Calculated properties

Rb2Os2Mo6O27 [P-1] | r2SCAN+U | E_hull (compound itself excluded from the hull): 17 meV per atom
NiMn3S4 [#42] | r2SCAN+rVV10 | maximum atomic magnetic moment μ_max: 4.05 μB | saturation magnetisation μ_0M_s: 0.22 T
Cu2NiF6 [P21/c] | r2SCAN+U | D_calc: 4.91 g/cm^3 | E_hull (compound itself excluded from the hull): 21 meV per atom
Na2O [Pnma] | DFT (r2SCAN) | net spin moment: 0.0 μB per atom
Cs5I4Cl [#123] | r2SCAN+rVV10 | net spin moment: 0.0 μB per atom
Ta4OsC3 [#194] | DFT (PBE) | V/N: 13 Å³/atom
PdCl2 [P-1] | r2SCAN+rVV10 | formation energy: -0.7 eV atom⁻¹ [experiment: PdCl2 (phase not stated): formation enthalpy -45.4 kcal/mol, or -0.656 eV/atom (298 K)]
LiBC [P-6m2] | DFT (r2SCAN) | D_calc: 2.15 g/cm^3 | atomization energy per atom: 5.56 eV atom⁻¹ | density of states at the Fermi energy: 0.04 per eV per atom